DFT results

Within harmonic transition-state theory on optB88-vdW//rev-vdW-DF2, the reaction Rh(acac)3* → Rh(CH3C(O)CHC(CH2)O)(acac)2* + H* on Rh(111) precovered with 2.5 CH3 per nm² (1.57 nm² cell, acac: acetylacetonate) (remark: the same calculation in rev-vdW-DF2 missed its lab check on clean surfaces' barriers; the search may have missed a lower arrangement of the layer; any barrier to entering the layer is left out; may be too fast, as any rise to the separated fragments isn't counted) is found to have a log10(reaction probability per collision from the gas) at 300 °C, site blocking by the layer ignored of 0.0.
Within harmonic transition-state theory on rev-vdW-DF2, N2H4* dissociation to NH2NH* + H* on (CH3)3CN/Mo(110) with 1.7 (CH3)3CN species/nm² (1.75 nm² of surface per periodic cell) (remark: this method missed its lab check on clean surfaces' barriers; any barrier to entering the layer is left out) is found to have a log10(reaction probability per collision from the gas) at 300 °C, site blocking by the layer ignored of 0.0.
Within harmonic transition-state theory on RPBE//rev-vdW-DF2, the surface reaction H2O* → OH* + H* over Ru(10-15) in the presence of 1.8 adsorbed acac groups per nm² (1.69 nm² cell, acac: acetylacetonate) (remark: the barrier may be far too high, as the path may not begin at the reactant's lowest pose; any barrier to entering the layer is left out) is found to have a log10(reaction probability per collision from the gas) at 300 °C, site blocking by the layer ignored of -6.4.